DFT results

[r²SCAN] MgZnSe2 (I-42d): shear modulus = 22 GPa, Young's modulus = 59 GPa
[r2SCAN+rVV10] tetragonal SrNi2As2 (I4/mmm, No. 139): shear modulus = 32 GPa, Young's modulus = 82 GPa
[r²SCAN] monoclinic Zr3TiN (P2_1/m, No. 11): shear modulus = 54 GPa, Young's modulus = 141 GPa
[r²SCAN] orthorhombic Y3TaN4 (Cmmm, No. 65): shear modulus = 151 GPa, Young's modulus = 366 GPa
[r²SCAN] orthorhombic FeB2 (Pnma, No. 62): shear modulus = 255 GPa, Young's modulus = 608 GPa
[r²SCAN] orthorhombic YTa2N4 (Cmcm, No. 63): shear modulus = 165 GPa, Young's modulus = 410 GPa
[r2SCAN+rVV10] hexagonal LaGaBi2 (P6/mmm, No. 191): shear modulus = 34 GPa, Young's modulus = 86 GPa
[r²SCAN] rock-salt ZrN (Fm-3m, No. 225): shear modulus = 158 GPa, Young's modulus = 396 GPa [measured: shear modulus 157 GPa (cubic rocksalt), Young's modulus 510 GPa (fcc)]
[r²SCAN] B2 RuGa: shear modulus = 104 GPa, Young's modulus = 270 GPa
[r²SCAN] monoclinic LaB3O6 (P2_1/c, No. 14): shear modulus = 112 GPa, Young's modulus = 279 GPa
[r²SCAN] Cd2ZnS3 (Imm2): shear modulus = 22 GPa, Young's modulus = 59 GPa
[r²SCAN] Y5Si3 (P63/mcm): shear modulus = 57 GPa, Young's modulus = 136 GPa
[r²SCAN] tetragonal ZrGa (I4_1/amd, No. 141): shear modulus = 83 GPa, Young's modulus = 203 GPa
[r²SCAN] rhombohedral Y4Rh9Si5 (R-3m, No. 166): shear modulus = 87 GPa, Young's modulus = 223 GPa
[r²SCAN] YAlTe3 (Pnma): shear modulus = 16 GPa, Young's modulus = 39 GPa
[r²SCAN] CaFeAl4 (Pmma): shear modulus = 57 GPa, Young's modulus = 136 GPa
[r2SCAN+rVV10] tetragonal La2SnSe (I4_1/amd, No. 141): shear modulus = 33 GPa, Young's modulus = 84 GPa
[r²SCAN] orthorhombic InB3O6 (Ibam, No. 72): shear modulus = 61 GPa, Young's modulus = 162 GPa
[r²SCAN] orthorhombic CaYNi (Cmcm, No. 63): shear modulus = 19 GPa, Young's modulus = 48 GPa
[r²SCAN] Mg3Se2S (Cmc21): shear modulus = 18 GPa, Young's modulus = 50 GPa
[r²SCAN] rhombohedral Ca2MgNi16 (R3m, No. 160): shear modulus = 76 GPa, Young's modulus = 195 GPa
[r²SCAN] rhombohedral PbRe2O6 (R-3m, No. 166): shear modulus = 69 GPa, Young's modulus = 174 GPa
[r²SCAN] orthorhombic Tm2Co2Al (Immm, No. 71): shear modulus = 37 GPa, Young's modulus = 99 GPa
[r²SCAN] cubic Pu6In2C (Fm-3m, No. 225): shear modulus = 38 GPa, Young's modulus = 95 GPa